crystal & space group & functional & bulk modulus [GPa] \\
\hline
ZrCuAg2 & I-4m2 & PBEsol & 135 \\
tetragonal CGe$_2$Pb$_5$ & #121 & PET-MAD-S 1.6 (machine-learned potential) & 49 \\
trigonal In$_4$NP$_2$As & #156 & PET-MAD-S 1.6 (machine-learned potential) & 71 \\
TaSiC2 & R3m & SevenNet-0 (machine-learned potential) & 196 \\
Nb3Cu & Pm-3n & PBEsol & 184 \\
tetragonal YCuRh$_2$C & #123 & PET-OMat-S (machine-learned potential) & 166 \\
tetragonal YZrC$_2$ & #123 & PBEsol & 179 \\
Y2ZrAg3 & P-3m1 & PBEsol & 87 \\
tetragonal Sr$_2$Li$_2$MgO$_2$Se$_2$ & #139 & PBEsol & 61 \\
tetragonal ordered Hf$_{0.5}$Zr$_{1.5}$Ag & #99 & PBEsol & 116 \\
trigonal Ir$_2$In$_3$ & #164 & BEEF-vdW & 122 \\
tetragonal PtAuAgIn & #131 & SevenNet-0 (machine-learned potential) & 137 \\